Computed values

Q: What does GGA-PBEsol give for tetragonal Co$_4$Zn$_3$Sn (I4/mmm)?
A: The formation energy is -0.04 eV per atom.